PdMnTe2 (R3m, rhombohedral) / r2SCAN+rVV10 / absorptive part of the interband relative permittivity at 0.5 eV: 33 / absorptive part of the interband relative permittivity at 0.75 eV: 24 / absorptive part of the interband relative permittivity at 1 eV: 22 / absorptive part of the interband relative permittivity at 1.25 eV: 16 / absorptive part of the interband relative permittivity at 1.5 eV: 9.6 / absorptive part of the interband relative permittivity at 2 eV: 7.9
CeLi2PN (I4/mcm, tetragonal) / DFT (r2SCAN) / mean Bader effective charge QB of Li: 0.87 e / mean Bader effective charge QB of Ce: 1.81 e / mean Bader effective charge QB of P: -1.84 e / mean Bader effective charge QB of N: -1.71 e
Ti5B2As (I4/mcm, tetragonal) / DFT (r2SCAN) / main component Vzz of the EFG tensor at B: 0.40 ×10²¹ V/m² / B quadrupolar asymmetry parameter ηQ: 0.39 / magnitude of e²qQ/h at the B site: 0.394 MHz / B NQR frequency ν_NQR (highest line): 0.202 MHz / main component Vzz of the EFG tensor at As: 5.98 ×10²¹ V/m² / As quadrupolar asymmetry parameter ηQ: 0.00
Np2RbF8 (C2/m, monoclinic) / r2SCAN+U / main component Vzz of the EFG tensor at Rb: 1.36 ×10²¹ V/m² / Rb quadrupolar asymmetry parameter ηQ: 0.64 / magnitude of e²qQ/h at the Rb site: 4.39 MHz / Rb NQR frequency ν_NQR (highest line): 2.34 MHz
AgY2Si3 (Fmmm, orthorhombic) / DFT (r2SCAN) / average Bader volume of Y: 16.0 Å3 / average Bader volume of Ag: 23.1 Å3 / average Bader volume of Si: 21.4 Å3
Sr2AgGe3 (Fmmm) / DFT (r2SCAN) / formation energy: -0.6 eV/atom
Ni2CaSb2 (C2/m, monoclinic) / DFT (r2SCAN) / formation energy: -0.5 eV/atom
Mg5Ag6Al (Immm) / DFT (r2SCAN) / real part of the relative permittivity at 633 nm: -5.5 / absorptive part ε2 of the complex permittivity for 633 nm light: 23
beta-gadolinium molybdate (P-421m, tetragonal) / DFT (r2SCAN) / effective mass of electrons in the (001) plane: 2.5 m_e / c-axis electron effective mass: 2.0 m_e
RuIr (Pmmn) / DFT (r2SCAN) / average Bader volume of Ru: 13.0 Å3 / average Bader volume of Ir: 14.7 Å3
NaAlMo2O8 (sodium aluminum molybdate) (P-3m1, trigonal) / r2SCAN shifted to the HSE06 gap / threshold energy for direct absorption of 1 per micrometer: 5.51 eV / calculated optical absorption onset relative to Eg: 0.17 eV / threshold energy for direct absorption of 10 per micrometer: 5.65 eV / coefficient of direct absorption for 589 nm light: 0.00 per μm / photovoltaic efficiency limit of a 0.5 μm film from direct optical transitions: 0.0 %
SnInCo2O6 (R3, rhombohedral) / r2SCAN+U shifted to the HSE06 gap / ordinary refractive index at 589 nm: 2.31 / RI at 589 nm (along c): 2.26
La2Co2GaC (Immm) / DFT (r2SCAN) / DOS at the Fermi level: 0.54 per eV per atom
UBi2Na2S6 (C2/m, monoclinic) / r2SCAN+rVV10 / valence-band separation Ev1 − Ev2 within the VBM spin channel: 0.01 eV
CaMgO2 (calcium magnesium dioxide) (Pnma, orthorhombic) / DFT (r2SCAN) / shear modulus μ: 77.3 GPa / tensile modulus: 193 GPa / transverse contraction ratio: 0.25 / density ρ: 3.40 g/cm3 / incompressibility K: 127 GPa / AU: 0.49
NpCaCsCl6 (P-31c, trigonal) / hybrid DFT (HSE06) / calculated band gap: 3.9 eV